Computed values

- HfZrTi$_{2}$N$_{4}$ (P4mm), (110) slab, 8.8 Å film: r2SCAN work function 2.2 eV